Simulation summary

Calculations on a Zn atom (bonded to 5 O; to 4 O without the defect; 3.97 Å from the defect) at an O vacancy holding one H (charge -1; as H on metal; the missing O was bonded to 1 In, 2 Ga and 1 Zn; nearest metals Zn at 1.6 Å, In at 2.0 Å, Ga at 2.3 Å, In at 3.2 Å and Ga at 3.4 Å) in low-density amorphous InGaZnO4 (5.24 g/cm³) with LAK on r2SCAN geometries (remark: such values missed their lab check; a learned potential made the glass; it may ionize in a larger cell; metals trap two of the electrons, and in HSE06 such forms are almost never as stable as charge +1) yield a ⁶⁷Zn NQCC (C_Q) of 15.5 MHz.